Within HSE06 ΔSCF on r²SCAN+rVV10 geometries, an O atom (in C8H21HfO4; bonded to H, C and Hf; donating an H bond to O) of reacted Hf(OEt)4 (turned into C8H21HfO4 (with H from the slab, on O)) on (101) surface of α-cristobalite SiO2 with a single-silanol density of 4.9 nm⁻² (areal coverage of 0.61 per square nanometer) (remark: its lab check passed, but had no case like this; other products may be lower) is found to have a core-level O 1s binding energy (from the vacuum level of the adsorbate-free surface, calibrated to one measured line) of 538.85 eV and a core-level O 1s binding-energy shift (relative to the substrate's own line) of 0.90 eV.

A surface O atom (bonded to H and 2 Al, and to B of the adsorbate; donating 2 H bonds to O; 0.1 Å above the adsorbate-free surface's top heavy atom) beside intact adsorbed BH3 on hydroxylated α-Al2O3(0001) termination with 15.3 μ-OH/nm² (areal coverage of 0.73 per square nanometer) was studied in PBEsol ΔSCF on r²SCAN+rVV10 geometries (remark: its lab check passed, but had no case like this), where its core-level O 1s binding energy (from the vacuum level of the adsorbate-free surface, calibrated to one measured line) equals 536.91 eV and its core-level O 1s binding-energy shift (relative to the substrate's own line) equals 2.57 eV.

An O atom (bonded to C and Hf, and to Hf of the surface; accepting an H bond from O; one of 3 alike) of intact adsorbed Hf(OMe)4 on amorphous HfO2 with 6.7 OH per nm² (coverage 0.84 per nm²) was studied in r²SCAN ΔSCF on r²SCAN+rVV10 geometries (remark: its lab check passed, but had no case like this; one small patch, and a learned potential made the glass), where its core-level O 1s binding energy (from the vacuum level of the adsorbate-free surface, calibrated to one measured line) equals 535.82 eV, its core-level O 1s binding-energy shift (relative to the substrate's own line) equals 1.47 eV, its initial-state part of the O 1s shift (relative to the substrate's own line) equals 0.73 eV and its final-state (screening) part of the O 1s shift (relative to the substrate's own line) equals 0.74 eV.